- monoclinic zirconia, interstitial Ni (Niᵢ), charge +2, defect conc. 1E20 cm-3, w/o free-carrier scattering: HSE06 (partly with r²SCAN force constants) + T-matrix and Boltzmann transport (remark: the same calculation in r2SCAN missed its lab check on dopants that give free carriers; the defect's scattering is probably a little low; the host's anharmonic force constants fit less well than usual) ⟨τph-def⁻¹⟩ at 1.5 THz 2.6 ns⁻¹, ⟨τph-def⁻¹⟩ at 2 THz 6.2 ns⁻¹, ⟨τph-def⁻¹⟩ at 3 THz 28 ns⁻¹, ⟨τph-def⁻¹⟩ at 4 THz 99 ns⁻¹, ⟨τph-def⁻¹⟩ at 6 THz 140 ns⁻¹, ⟨τph-def⁻¹⟩ at 8 THz 140 ns⁻¹
- monoclinic hafnium oxide, complex of interstitial Cu and a S-for-O substitution (Cuᵢ–S_O), charge -1, on the O site with 3 Hf at 2.04 to 2.14 Å, atom: Cu with 3 O at 1.97 to 2.42 Å, 1 S at 2.49 Å and 5 Hf at 2.63 to 2.84 Å, part of the defect: PBEsol ΔSCF on r²SCAN geometries (remark: such values missed their lab check, which had only other elements) Cu 2p BE shift referenced to the copper-on-hafnium defect with charge -3 2.48 eV
- wurtzite GaN (P63mc), Fe on Ga's site next to In on Ga's site, charge 0, spin 5/2, about Cs symmetry, nucleus: In with 4 N at 2.10 to 2.11 Å, part of the defect, 3.21 Å from the atom with the most spin: HSE06 (remark: the isotropic part lacks core polarization) A(¹¹⁵In) principal value (smallest in magnitude) 4.84 MHz, principal ¹¹⁵In hyperfine coupling constant of intermediate magnitude 5.55 MHz, principal ¹¹⁵In hyperfine coupling constant of largest magnitude 9.78 MHz
- cubic SrTiO₃ (Pm-3m) containing 6.2×10²⁰ cm⁻³ substitutional Cl on O sites (1.23% site fraction), neutral dopants arranged periodically, fixed undoped r2SCAN cell, without spin-orbit interaction: LAK on r²SCAN geometries (remark: the same calculation in HSE06 missed its lab check; forms that distort the whole host were lower) Fermi level position with respect to the valence band edge (EF − Ev) 2.664 eV, electron optical effective mass 0.754 m_e, plasma energy Ep without background dielectric screening 1.07 eV
- Ga₂O₃ in the amorphous state, reaction Ga-O + HCl → Ga-Cl + H-O of one molecule with one Ga-O bond, in the product state for one representative 1.84 Å Ga–O bond, attacked Ga initially coordinated by 4 O, leaving O by 3 Ga at 114° and 114° to that bond: r²SCAN+rVV10 (remark: a learned potential made the glass; other bonds change too; the molecule falls apart with no barrier; the attacked bond doesn't fully break) distance of the departing oxygen atom from the attacked gallium atom 1.85 Å, Ga(attacked)–Cl(molecule) distance 2.46 Å, interatomic distance between the reacting molecule's Cl and the migrating H 2.71 Å, r(leaving O···transferred H) 1.02 Å
- clean Al(111) surface, one impact of a neutral 25 eV Ar atom, launched straight down at a 0 K slab, toward a spot 0.1 Å from the highest Al atom, on a line 0.10 Å from a top Al and 1.54 Å from another Al 2.5 Å below the top, depths counted down from the highest host atom, negative values lying above it: r²SCAN molecular dynamics (remark: one trajectory, not a mean) instantaneous projectile kinetic energy (t = 1.2 fs) 25.02 eV, instantaneous projectile kinetic energy (t = 7.1 fs) 24.94 eV, instantaneous projectile kinetic energy (t = 13 fs) 24.43 eV, instantaneous projectile kinetic energy (t = 19.1 fs) 22.24 eV, instantaneous projectile kinetic energy (t = 26 fs) 8.35 eV, instantaneous projectile kinetic energy (t = 27.5 fs) 5.10 eV
- HCHO* → HCO* + H* on the Si-terminated Mo₅Si₃(110) surface: RPBE//rev-vdW-DF2 (remark: not checked against measurements) reaction energy with each species adsorbed separately 0.25 eV
- (101) surface of α-cristobalite SiO₂ with a single-silanol density of 4.9 nm⁻², N atom (in NH; bonded to H, and to O of the surface; accepting an H bond from O) of reacted atomic N (turned into NH (with H from the slab, on O)), surface coverage 0.61 nm⁻²: PBEsol ΔSCF on r²SCAN+rVV10 geometries (remark: not checked against measurements; other products may be lower; less sure, as electrons probably drifted into a level that the hole pulls down; about the mean of a spin-split line) N 1s binding energy shift relative to N bonded to 3 H in gas-phase NH₃ 1.23 eV
- bare rutile TiO2(110), ordered monolayer of the carboxylic acid C12H24O3 (R-COOH → RCOO* + H*, R = 11-hydroxyundecyl, H* on a surface anion), 5.23 molecules per nm², 2 per cell: BEEF-vdW on rev-vdW-DF2 geometries (remark: this kind of calculation missed its lab check; sensitive to the slab's thickness; such changes were mostly too negative; not every molecule is bonded to the surface; protons moved, so the layer isn't quite the equation's product) change in work function after coating, taken as the vacuum-level step with band bending neglected -2.41 eV
- As vacancy near the heterointerface of In₀.₅Ga₀.₅As grown pseudomorphically on InP(001), z = 3.7 Å into In₀.₅Ga₀.₅As, with z = 0 at interface 1, site surrounded by 2 Ga and 2 In nearest neighbours: HISS (remark: one site in one model; the same calculation in HSE06 missed its lab check) U_eff (q = +2) -0.58 eV, U_eff (q = +1) 1.35 eV
- excess Pt atom in non-crystalline Ta₃₉Al₁₄N₄₇, initial guess: largest voids, structure relaxed, mean across sites: r²SCAN (remark: a learned potential made the glass) Bader charge of Pt at its equilibrium site -1.89 e, atomic volume of Pt at its relaxed site from Bader analysis 23.8 Å3, magnetic moment of Pt at rest (not at a saddle point) 0 μB, dNN of Pt at its relaxed site 2.34 Å
- CH₃C(CH₂)NH₂ adsorbate on NiAl(100), Al-terminated: r²SCAN+rVV10//rev-vdW-DF2 (remark: the same calculation in rev-vdW-DF2 missed its lab check) E_ads (negative if bound) -2.78 eV, formation energy referenced to gas-phase CH₄, NH₃ and H₂ 0.86 eV
- unsupported 6-cation-layer ZrO₂ (001) slab cleaved from the monoclinic P21/c phase, bare 2×1 supercell of 54 Å² with 1 Ti substituting for Zr, dopants at mid-film: LDA on r²SCAN+rVV10 geometries (remark: not checked against measurements) doping reaction energy (reactant: rutile TiO₂, by-product: monoclinic ZrO₂) 0.338 eV per Ti, absolute change on doping in the vacuum-level difference between the two faces 0.04 eV
- hydroxylated α-Al₂O₃(0001) with a bridging OH density of 15.3 nm⁻², band of the Al-O stretch of OH bonded to two Al and Hf (one mode per cell) at the reacting site after the step O-H* + HfI4 → O-HfI3* + HI, cell covering 1.4 square nanometres: rev-vdW-DF2 (remark: such values missed their lab check in r2SCAN+rVV10; the product may have lower forms; less sure, as it couples to atoms that were held) harmonic wavenumber 618 1/cm
- oxidative attack of H₂O₂ on the Si–Ge bond of the Si(GeH₃)(SiH₃)(OH)–GeH₃ cluster model of SiGe in water, 3 more waters included explicitly, 1 mol dm⁻³ etchant, oxidation proceeds stepwise: LC-ωPBE-D3(BJ)/SMD//B3LYP-D4 (remark: this method missed its lab check) ΔG of the reactant complex vs. separated reactants (25 °C) 18.4 kJ/mol, G(adduct intermediate) − G(separated reactants) at 25 °C 84.9 kJ/mol, relative Gibbs energy of transition state 2 (separated reactants = 0), Ge–O formation with Si–Ge and O–O cleavage and 4 H transfers, 25 °C 108.9 kJ/mol, ΔGPC relative to isolated reactants (T = 25 °C) -423.4 kJ/mol
- GaF₃(011̄2) plus one GaF₃ unit, reaction Ga(HCOO)2* + F* + HCOOH(g) → Ga(HCOO)3* + HF(g) at the added Ga atom (originally bonded to 6 F), simulation cell with a 2.01 nm² cross-section parallel to the surface: ωB97M-V//r²SCAN+rVV10 (remark: not checked against measurements; a state is an ion pair, not a neutral adsorbed molecule; a state may be metastable) energy change on ligand uptake -0.05 eV